* Sn–O bond cleavage in Sn(OH)3-OSn(OH)3 (SnO2 cluster model) by HF2⁻ and NH4⁺ in aqueous solution, pathway with the new ligand coordinating to the metal first, 3 additional explicit waters, preformed etchant complex at 1 mol/L: ωB97M-V/C-PCM//B3LYP-D4 (remark: this method missed its lab check; includes the metal's uptake of water; the metal may hold too few waters; forms with a further bridge, which can be much lower, were left out) Gibbs free energy of the reactant complex relative to the separated reactants at 25 °C -67.4 kJ mol⁻¹, activation free energy ΔG‡ from the isolated reactants to TS1 at 25 °C (H transfer with formation of the Sn-F bond) -41.3 kJ mol⁻¹, Gibbs free energy at 25 °C of intermediate Int1 (after the metal binds a new ligand other than water, before bond cleavage) referenced to the infinitely separated reactants -115.3 kJ mol⁻¹, Gibbs free energy of TS2 (Sn–F bond formation and 2 H transfers) relative to the separated reactants at 25 °C -75.9 kJ mol⁻¹, Gibbs energy of the 2nd intermediate with respect to the infinitely separated reactants at 25 °C (bond retained, new group other than water coordinated to the metal) -145.7 kJ mol⁻¹, Gibbs free energy of TS3 (Sn-O bond cleavage) relative to the separated reactants at 25 °C -89.3 kJ mol⁻¹
* HF2⁻ attack on a Si(OH)F2-OSiH3 cluster representing SiO2 with Si–O bond rupture in aqueous medium, 1 further explicit water, etchant at 1 mol/L, associative path: LC-ωPBE-D3(BJ)/SMD//B3LYP-D4 (remark: this method missed its lab check; the change with temperature is unreliable; with so few waters the separated reactants lie too high, so the etchant seems too reactive) base-10 logarithm of the per-bond Eyring rate in s⁻¹ at 80 °C and an etchant concentration of 1 mol L⁻¹ 5.7
* the gas-phase reaction SnMe3(OiPr) → SnHMe3 + Me2CO: ωB97M-V//PBE0-D3(BJ) (remark: not checked against measurements) one-step enthalpy of the transition state relative to the reactants at 298 K 195.8 kJ mol⁻¹, single-step Gibbs free energy barrier at 298 K and 1 bar 200 kJ mol⁻¹, single-step Gibbs free energy barrier at 500 K and 1 bar 202 kJ mol⁻¹, single-step Gibbs free energy barrier at 700 K and 1 bar 203 kJ mol⁻¹
* monoclinic zirconium oxide (P2_1/c), Te_O, O site surrounded by 4 Zr atoms averaging 2.21 Å away, m_tot(q = +6) = 0 μB, m_tot(q = +5) = 1 μB: HISS (remark: it has rearranged away from the named sites; one charge is never the lowest (negative U); an unsure charge correction; this method missed its lab check) (+6/+5) defect level above the top of the valence band 2.23 eV, (+6/+5) defect level below the bottom of the conduction band 3.90 eV